bare rutile SnO2(110), ordered monolayer of the thiol C6HF5S (R-SH → RS* + H*, R = pentafluorophenyl, H* on a surface anion) by rev-vdW-DF2 (remark: this kind of calculation missed its lab check; sensitive to the slab's thickness) → packing density with the lowest energy per molecule (out of 1.86, 2.33 and 3.11) 1.86 molecules/nm²
cubic yttrium sesquioxide [Ia-3], O–Hf defect pair (Oᵢ–Hf_Y), charge 0, spin 1/2, on the Y site with 6 O at a mean 2.28 Å, about C1 symmetry, nucleus: Y with 6 O at 2.25 to 2.30 Å, 4.15 Å from the atom with the most spin by PBEsol on HSE06 geometries (remark: this charge is never the stable one; the isotropic part lacks core polarization) → isotropic ⁸⁹Y hyperfine coupling a -3.28 MHz, axial ⁸⁹Y hyperfine coupling b (A∥ = a + 2b) -1.75 MHz
the reaction Al(N(CH3)2)2F* → Al(N(CH3)2)F* + N(CH3)2* on Al-terminated Ni2Al3(10-11) by rev-vdW-DF2 (remark: this method puts whole depositions too far uphill) → reaction energy (each species adsorbed separately) 0.27 eV
a-In–Ga–Zn–O with cation ratio In:Ga:Zn = 2:1:3, O atom (bonded to 1 Ga and 2 Zn; 1.49 Å from the defect) at interstitial H (charge -1; as a hydroxyl; nearest metals Zn at 2.5 Å, Zn at 2.6 Å, Zn at 2.6 Å, Ga at 2.7 Å and In at 2.7 Å) by HSE06 on r2SCAN geometries (remark: such values missed their lab check; a learned potential made the glass; it may ionize in a larger cell; metals trap two of the electrons, and in HSE06 such forms are almost never as stable as charge +1; the sign means little, as η is near 1) → quadrupole coupling C_Q of ¹⁷O 3.29 MHz
Nb in place of one Ta atom 0.8 Å below the Si-terminated TaSi2(10-12) surface by rev-vdW-DF2 → height of Nb above the clean surface's top atoms -0.77 Å, displacement of Nb from the lattice site 0.02 Å, distance from Nb to the nearest Si 2.56 Å, distance from Nb to the nearest Ta 3.22 Å, Bader charge of Nb 0.78 e, largest displacement of a host atom 0.02 Å
transition state of the gas-phase abstraction Sc(Me-amd)Cp2 + H → Sc(CH3NC(CH3)NCH2)Cp2 + H2, doublet path; Me-amd: N,N'-dimethylacetamidinate by ωB97X-D3(BJ) → magnitude of the imaginary frequency 1074 cm-1, total Hirshfeld charge on the first reactant's atoms 0.06 e, net spin population on the first reactant's atoms 0.46
V_Si near the Si₂N₂O/Si(001) interface, 9.0 Å into the Si from interface 2, at a site bonded to 4 Si by DFT-HSE06 (remark: one site in one model; one charge is only metastable; a nearby site is lower; a lower state of another sort isn't counted; this method missed its lab check) → transition level above valence band of Si (+2/+1) -0.04 eV, transition level below conduction band of Si (+2/+1) 1.17 eV, transition level above valence band of amorphous Si2N2O (+2/+1) 1.77 eV, transition level below conduction band of amorphous Si2N2O (+2/+1) 3.24 eV
TaAs (tantalum monoarsenide) [I4₁md], isolated 1.17 nm thick (001) slab, 8 atomic layers, unlike faces with the top one Ta-terminated, with 8.4 N atoms/nm² adsorbed in an ordered layer on the top face, 300 K, current along the more conductive in-plane <100> axis by PBEsol on rescaled r2SCAN geometries (remark: not checked against measurements) → ballistic conductance per width 6.00 G₀/nm, ballistic conductance per cross-sectional area 0.399 ×10¹⁵ S/m², ratio to the bulk's ballistic conductance per area 9.85, ratio to the bulk's conductivity (at the same constant relaxation time) 6.99
C [Fd-3m], B on C's site next to Be on C's site, charge -1, atom: B with 3 C at 1.53 Å and 1 Be at 2.02 Å, part of the defect by r2SCAN ΔSCF (remark: such values missed their lab check, which had only other elements; one k-point can split like atoms by about 0.3 eV; less sure, as charge may have moved towards the hole) → core-level B 1s binding-energy shift (relative to B on C's site at charge -1) 1.49 eV, final-state (screening) part of the B 1s shift (relative to B on C's site at charge -1) -0.57 eV
AlN(10-10) slab, otherwise clean, reaction N2H4(g) + H* → N2H3* + H2(g) (exchange with a surface group; the molecule's H atom bonds to the surface group's H atom, and the rest of the molecule stays on the surface) at a surface Al atom, 1.23 nm² cell by HSE06-D3(BJ)//r2SCAN+rVV10 (remark: not checked against measurements) → adsorption energy before reaction (negative if bound) -2.77 eV, reaction energy (from the separated reactants to the separated products) -0.85 eV, reaction energy (from the separated reactants to the adsorbed products, before desorption) -1.16 eV, desorption energy of the gaseous product 0.32 eV
a-In₂O₃, reaction In-O + H2 → In-H + H-O of one molecule with one In-O bond, at one 2.13 Å bond picked for a low transition state, with the attacked In bonded to 5 O, and the leaving O to 4 In at angles of 102°, 112° and 141° to the bond by PBE0-D3(BJ) on r2SCAN+rVV10 geometries (remark: a learned potential made the glass; reducing the cations instead may be far more favourable) → computed gap of the cell at Γ (at the transition state) 2.81 eV, computed gap of the cell at Γ (in the product) 2.03 eV
Al4Sb3As [P-43m], K on Al's site, an ordered alloy by r2SCAN+rVV10 with HSE06 band edges (remark: such peaks were too low in GaN) → emission peak if radiative (electron capture at charge 0) 0.55 eV
Si(100)-2×1 with the dangling bond of every dimer atom saturated by one Cl, etch step ClF3(g) → ClF (near the surface, with no covalent bond to it) + F (held as an anion, near the surface but with no covalent bond to it) + F (on the site's own Si), with the surface's Si-Si parted (the first reaction of ClF3 near the Si-Si dimer bond of (*Si)2(*SiCl)SiCl), 1.18 nm² cell by r2SCAN+rVV10 (remark: this method missed its lab check on barriers; a spin crossing wasn't calculated; another bond may react more easily; the path was followed in a higher electronic state) → activation barrier (from the adsorbed state) 0.27 eV, transition-state energy (relative to the separated reactants) -0.03 eV, reverse barrier 0.81 eV, overall barrier (largest rise from any state to a later one) 0.27 eV
hydroxylated monoclinic HfO2(001), with 7.6 bridging OH per nm², band of the antisymmetric Hf-O stretch of O bonded to three Hf (the 3rd highest in wavenumber of 3 such; one mode per cell) at the reacting site after the step O-H* + O-HfCl3* → (O)2HfCl2* + HCl (earlier: HfCl4 binds at O-H and loses Cl as HCl; one surface proton had also moved), 1.1 nm² cell by rev-vdW-DF2 (remark: not checked against measurements; the product may have lower forms; less sure, as it couples to atoms that were held) → infrared intensity (per cell, field normal to the surface) 0.1 km/mol
clean AlAs(110) slab, reaction GaCl3(g) → GaCl2* + Cl* (dissociative adsorption; GaCl2 goes to the As atom and Cl to the Al atom) at two bonded surface atoms (bare Al and bare As), 1.36 nm² cell by r2SCAN+rVV10 (remark: the saddle may be that of another motion; so low a frequency is only rough) → lower bound on the transition state's imaginary frequency 17 cm-1
initially bare Al(100), then modified (added Cl: 3.1 per nm²), recoil ejection of AlCl from the surface, kick along the outward normal to the group fragment of 1 Al and 1 Cl as a whole with ligands that it shared with its neighbours, which has 6 Al-Al and 1 Cl-Al bonds to the surface and whose Al lies 3.98 Å below the highest atom, 1.27 nm² cell at 0 K by RPBE on r2SCAN geometries (remark: the same calculation in r2SCAN missed its lab check on differences between elements' cohesive energies) → frozen-atom removal energy (to take neutral fragment of 1 Al and 1 Cl far away with every atom frozen) 2.38 eV
a-In–Ga–Zn–O with cation ratio In:Ga:Zn = 2:1:1, In atom (bonded to 6 O; 3.72 Å from the defect) at interstitial H (charge -1; as H on metal; nearest metals In at 1.8 Å, In at 2.7 Å, Zn at 2.8 Å, Zn at 2.9 Å and Zn at 3.5 Å) by HSE06 on r2SCAN geometries (remark: such values missed their lab check, which had only other elements; a learned potential made the glass; usually not the lowest form at this charge) → quadrupole coupling C_Q of ¹¹⁵In 115 MHz
clean CoSi₂(111) surface with Si–Co–Si trilayer termination, surface Co atom (bonded to 5 Si, and to O of the adsorbate; 0.5 Å below the adsorbate-free surface's top heavy atom) beside reacted RuO4 (split into O3Ru (on Co and Si) and O (on Co and Si)), coverage 0.91 per nm² by RPBE ΔSCF on r2SCAN+rVV10 geometries (remark: its lab check passed, but had no case like this; other products may be lower) → core-level Co 2p3/2 binding-energy shift (relative to the substrate's own line) -0.37 eV
amorphous In-Ga-Zn oxide (In:Ga:Zn = 3:1:1), In atom (bonded to 5 O; 3.88 Å from the defect) at an O vacancy (charge +2; the missing O was bonded to 1 In, 1 Ga and 1 Zn; nearest metals In at 2.1 Å, Ga at 2.1 Å, Zn at 2.4 Å, In at 3.2 Å and Ga at 3.3 Å) by HSE06 on r2SCAN geometries (remark: such values missed their lab check, which had only other elements; a learned potential made the glass; the sign means little, as η is near 1) → quadrupole coupling C_Q of ¹¹⁵In -211 MHz
gaseous NbO2Br, name: bromodioxoniobium by G0W0@ωB97X-D3(BJ)//ωB97X-D3(BJ) (remark: not checked against measurements) → binding energy of occupied level 1 (counted from the highest, with levels of like energy grouped) 11.1 eV, binding energy of occupied level 2 (counted from the highest, with levels of like energy grouped) 11.3 eV, binding energy of occupied level 3 (counted from the highest, with levels of like energy grouped) 11.9 eV, binding energy of occupied level 4 (counted from the highest, with levels of like energy grouped) 12.6 eV, binding energy of occupied level 5 (counted from the highest, with levels of like energy grouped) 13.1 eV, binding energy of occupied level 6 (counted from the highest, with levels of like energy grouped) 13.4 eV
reaction Hf(MeCp)(CH3)* → Hf(CH3)* + (MeCp)* on Si-terminated HfSi(210) (axes b < c < a) by optB88-vdW//rev-vdW-DF2 (remark: this method puts whole depositions too far uphill) → reaction energy (each species adsorbed separately) 1.39 eV
planar-constrained hexagonal h-GaN with 25% of the cations replaced by Zn and 8.33% by Mo, stress-free, one quasi-random Ga32Zn12Mo4N48 cell by r2SCAN+rVV10 → volume per cation site 22.78 Å³, c/a ratio 1.417
ZnTe (zinc telluride), Te vacancy defect, net spin 0 μB at charge +2 and 1 μB at charge +1 by HISS (remark: one charge is never the lowest (negative U); this method missed its lab check) → transition level above valence band (+2/+1) 1.79 eV, transition level below conduction band (+2/+1) 0.84 eV
ferroelectric o-phase (Pca21) ZrO₂ (111) layer between two grounded Ru (0001) contacts, 6 cation planes thick, hcp Ru strained to fit the film, abrupt single-domain model, polarization counted from cubic fluorite, with 1/2 O removed and 1/2 N added for each outermost cation at its top interface, polarized away from the top interface, planes counted from the interface that the polarization points away from by r2SCAN+rVV10 (remark: not checked against measurements) → out-of-plane polar cation-anion offset in cation plane 2 0.18 Å, out-of-plane polar cation-anion offset in cation plane 3 0.19 Å, out-of-plane polar cation-anion offset in cation plane 4 0.19 Å, out-of-plane polar cation-anion offset in cation plane 5 0.19 Å, out-of-plane polar cation-anion offset in cation plane 6 0.24 Å